Computed values

Calculations on orthorhombic Pd₂SiGe (Pmc2₁, orthorhombic) with r²SCAN yield an E_form of -0.46 eV/atom.
With GGA-PBEsol, we obtain for the (110) surface of SiGeO4 (C2221) (5.0 Å film) a mean nearest-neighbour (NN) spacing of 1.672 Å, an extent of the slab's atomic coordinates along the surface normal of 2.375 Å and a closest atom–atom distance of 1.637 Å.
With PET-OMat-S (machine-learned potential), we obtain for monoclinic gallium aluminum arsenide Ga₂Al₃As₅ (Cm, monoclinic) a bulk modulus B0 of 64 GPa.
With GGA-PBE, we obtain for monoclinic TaNb₃As₆P₂ (Cm, monoclinic) a ρ_calc of 7.528 g/cc, a mean nearest-neighbour (NN) spacing of 2.591 Å, a lattice parameter a of 9.296 Å, a unit-cell edge length b of 3.375 Å, a lattice constant c of 13.77 Å and a conventional-cell β of 97.33 degrees.
Calculations on L12 Ni3Pd (Pm-3m) with GGA-PBEsol yield a bulk modulus B0 of 219 GPa.
Calculations on a neutral P-on-Al antisite (next to 1 N) in GaAl3N3P (P3m1) (32-atom cell) with r²SCAN yield a density of electronic states g(E) within roughly 0.4 eV on either side of the Fermi level of 0.024 states/eV per atom.
With GGA-PBEsol, we obtain for a (0001)-oriented surface of rhombohedral indium oxide (12.3 Å slab) an E_vac − E_CBM of 5.42 eV. In experiments on In2O3 (Ia-3), the electron affinity is 4.45 eV.
Calculations on a neutral vacancy on the sulfur sublattice (site 2 of 3) in trigonal TaMoS₃Se (P3m1, trigonal) (24 atoms per supercell, pure elements as reference) with PET-OMat-S (machine-learned potential) (remark: doubtful: it includes the strain energy of another functional's geometry) yield an E_form of 3.08 eV.